A Be interstitial in hexagonal vanadium mononitride [P-6m2, #187] was studied in r²SCAN (remark: not checked against measurements; a structure wasn't relaxed in its final electronic state), where its solution energy of Be relative to bulk Be equals 1.96 eV. Within harmonic transition-state theory on optB88-vdW//rev-vdW-DF2, the reaction (CH3)3CNH2* → (CH3)3CNH* + H* on Mo(110) precovered with 3.6 PF3 per nm² (1.12 nm² cell) (remark: the same calculation in rev-vdW-DF2 missed its lab check on clean surfaces' barriers; any barrier to entering the layer is left out; may be too fast, as any rise to the separated fragments isn't counted) is found to have a log10 γ (reaction probability per gas-phase collision with the surface, no blocking by the layer, 300 °C) of 0.0. Within PBEsol ΔSCF on r2SCAN+rVV10 geometries, a surface Al atom (bonded to 4 O, and to Cl of the adsorbate; 1.0 Å below the adsorbate-free surface's top heavy atom) beside reacted ZrCl4 (split into Cl3Zr (on Al and O) and Cl (on Al)) on bare amorphous Al2O3 substrate (θ = 0.90 nm⁻²) (remark: its lab check passed, but had no case like this; one small patch, and a learned potential made the glass; its calibration, in a metal, may not carry over; other products may be lower) is found to have an Al 2p3/2 core-level binding energy (CLBE, from the surface's pre-adsorption vacuum level, aligned to one measured peak) of 80.09 eV. the reaction Ti(CH3)(Cp)* → Ti(CH3)* + (Cp)* on Si/Ti-terminated C54-TiSi2(131) (axes a < b < c) was studied in harmonic transition-state theory on r2SCAN+rVV10//rev-vdW-DF2 (remark: the same calculation in rev-vdW-DF2 missed its lab check on barriers; the saddle has no imaginary mode on a rigid slab; the surface itself rearranges; the barrier may be too low, as DFT didn't follow the whole path; a much lower path may exist; DFT didn't follow the whole path), where its base-10 logarithm of the forward reaction rate constant in s⁻¹ at 200 °C equals -6.8, its base-10 logarithm of the forward reaction rate constant in s⁻¹ at 300 °C equals -3.4, its base-10 logarithm of the forward reaction rate constant in s⁻¹ at 400 °C equals -1.0 and its log10 of the reverse rate coefficient in s⁻¹ per surface site at 300 °C, for unit coverages of the reacting species equals 4.7. Within r²SCAN, an O vacancy near the interface of ZrO2/SiO2 on the Si(001) substrate (4.7 Å into the amorphous ZrO2 from interface 3, the second interface of SiO2 with ZrO2, at a site bonded to 3 Zr, Fermi level at the VBM of Si, against O2 molecules) (remark: one site in one model; not checked against measurements) is found to have a ΔEf, charge state +1 of 6.23 eV and a ΔEf, charge state 0 of 6.55 eV. Within G0W0@ωB97X-D3(BJ)//ωB97X-D3(BJ), gaseous Ir(C2H4)(CO) (name: carbonyl(ethylene)iridium) (remark: not checked against measurements) is found to have an IE of occupied level 1, numbered from the top with degenerate levels merged of 7.7 eV, an IE of occupied level 2, numbered from the top with degenerate levels merged of 8.2 eV, an IE of occupied level 3, numbered from the top with degenerate levels merged of 8.5 eV, an IE of occupied level 4, numbered from the top with degenerate levels merged of 8.6 eV, an IE of occupied level 5, numbered from the top with degenerate levels merged of 9.1 eV and an IE of occupied level 6, numbered from the top with degenerate levels merged of 9.2 eV. Within r2SCAN on r2SCAN+rVV10 geometries, the reaction Mg-O + NH3 → Mg-NH2 + H-O of one molecule with one Mg-O bond in amorphous CaMgSi2O6 (mean over 3 typical bonds) (remark: the same calculation in r2SCAN+rVV10 missed its lab check on reaction energies; a learned potential made the glass; the search is unsure in glasses with a metal; many such bonds gave no path; at some sites the attacked bond doesn't fully break; at some sites the product is barely a minimum) is found to have an energy change on reaction, starting from the free gas and the gas-free glass (negative when favoured) of 1.86 eV. The reaction Ge-Ge + HCl → Ge-Cl + H-Ge of one molecule with one Ge-Ge bond in amorphous-phase GeSe (at one 2.52 Å bond picked as typical, with the attacked Ge bonded to 4 Ge, and the leaving Ge to 2 Se and 2 Ge at angles of 85°, 114° and 120° to the bond) was studied in PBE0-D3(BJ) on r2SCAN+rVV10 geometries (remark: a learned potential made the glass), where its calculated Γ-point band gap of the cell before the molecule is introduced equals 1.97 eV, its calculated supercell band gap at Γ with the unreacted molecule nearby equals 1.95 eV, its calculated Γ-point band gap of the cell at the transition state equals 1.74 eV and its calculated band gap Eg of the simulation cell (Γ point, product) equals 1.92 eV. substitutional C on one Te site with an adjacent Te vacancy on the opposite side of free-standing monolayer 2H-MoTe2 was studied in HSE (remark: such sites, shapes and spins missed their lab check), where its total magnetic moment (spin only) in charge state +1 equals 1 μ_B, its d(C–Mo) to the nearest neighbour at q = +1 equals 1.92 angstrom, its QB(C) at q = +1 equals -1.27 e, its total magnetic moment (spin only) in charge state 0 equals 0.0 μ_B, its d(C–Mo) to the nearest neighbour at q = 0 equals 1.95 angstrom and its QB(C) at q = 0 equals -1.24 e. the reaction Ru(cymene)(tmm)* → Ru(CH2C(CH)CH2)(cymene)* + H* on Ru(0001) precovered with 5.0 O per nm² (1.59 nm² cell, cymene: p-cymene, tmm: trimethylenemethane) was studied in optB88-vdW//rev-vdW-DF2 (remark: the same calculation in rev-vdW-DF2 missed its lab check on clean surfaces' barriers; the barrier may be too low, as DFT didn't follow the whole path; any barrier to entering the layer is left out), where its apparent activation energy relative to the gas-phase reactant equals -0.98 eV. interstitial B at the coincidence interface of tetragonal MoSi2(110) with bcc Ta(110) (one solute atom per 1.06 nm², matched at 3:7 surface cells, rotated by 24.7°, Ta strained by 1.4% and -3.1%) was studied in RPBE (remark: the same calculation in r2SCAN missed its lab check; an idealized interface, with no sites tried inside the Ta; the conductor would break within itself first), where its ΔW_sep per solute atom (Rice-Wang), solute on the MoSi2 fracture surface, negative for embrittlement equals 0.59 eV. Within harmonic transition-state theory on RPBE//rev-vdW-DF2, dissociation of adsorbed AlH2I into AlHI* and H* on Al-terminated ZrAl3(110) (D0₂₃ structure) is found to have a base-10 logarithm of the forward reaction rate constant in s⁻¹ at 200 °C of 10.1, a base-10 logarithm of the forward reaction rate constant in s⁻¹ at 300 °C of 10.7, a base-10 logarithm of the forward reaction rate constant in s⁻¹ at 400 °C of 11.1, a log10 of the reverse rate coefficient in s⁻¹ per surface site at 300 °C, for unit coverages of the reacting species of 11.6 and a log10 of the reactive sticking coefficient at 300 °C of 0.0. A C atom (bonded to 2 C and Co) of intact adsorbed dicobalt hexacarbonyl tert-butylacetylene on bare (0001)-oriented β-Si3N4 surface (θ = 0.67 nm⁻²) was studied in r2SCAN+rVV10 (remark: the surface is metastable, as it has a lower form; partly dissociated, with a bond stretched by over 18%; at best metastable, as a reacted form is lower; a bond of the surface opens), where its C-C bond length (min) equals 1.35 angstrom, its length of the longest carbon–carbon bond equals 1.53 angstrom, its internuclear distance of the carbon-cobalt bond equals 2.01 angstrom and its height above the topmost non-hydrogen atom of the adsorbate-free surface equals 2.2 angstrom. Within ωB97X-D3(BJ), gaseous RhH(Me-amd)I(CO) (Me-amd: N,N'-dimethylacetamidinate) is found to have a dipole moment μ of 6.64 D. Within r²SCAN, interstitial H near the SiO2/Si(001) interface (depth 0.4 Å in amorphous SiO2 measured from interface 1, 1 O bonds in the +1 charge state, 1 Si bonds in the -1 charge state, EF at VBM(Si), chemical potential from isolated H2) (remark: one site in one model; its rebonding leaves an atom further out short of a bond; not checked against measurements) is found to have a ΔEf, charge state 0 of 1.41 eV. An O atom (of a hydroxyl; neighbours Zn at 1.92 Å (which has 4 O), Zn at 2.03 Å (5 O), Zn at 2.15 Å (4 O); H at 0.973 Å; 0.97 Å from the defect) at interstitial H (charge +1; as a hydroxyl; nearest metals Zn at 2.4 Å, Zn at 2.5 Å, Zn at 2.7 Å, Zn at 2.8 Å and Ga at 3.1 Å) in a-In–Ga–Zn–O with cation ratio In:Ga:Zn = 3:1:2 was studied in r2SCAN with half a core hole (remark: such values missed their lab check; a learned potential made the glass), where its E_onset(with defect) − E_onset(without defect) for the same atom's O K-edge absorption equals 3.40 eV and its O K-edge XAS centroid shift vs. the same atom in the defect-free structure equals 1.73 eV.